Simulation summary

AsP₃ [R3, no. 146], Sb(As) center, 1 in every 18 substituted | PET-OMat-S (machine-learned potential) | substitution energy 0.19 eV
Mn₃Co₂IrSi₆ [C2/m, no. 12] | HSE06 | volume 10.7 Å³/atom
ReSeTe [P1̄, no. 2] | MACE-MPA-0+D3(BJ) (machine-learned potential) (remark: without LO-TO splitting) | top optical phonon 255 cm-1
PtOF₂ [Pca2₁, no. 29], 2D form, 2-layer stack | r²SCAN+D3(BJ) | cleavage energy 0.31 J/m2